Ga DB (Sb_2O back-bonded) near Al₂O₃/GaSb(001) with Ga termination, 0.0 Å into the GaSb from interface 1, the upper cation-terminated (001) face of GaSb against Al2O3 | HISS (remark: one site in one model; the same calculation in HSE06 failed its lab check on Si and SiC) | (+1/-1) charge transition level above the VBM of GaSb: 0.56 eV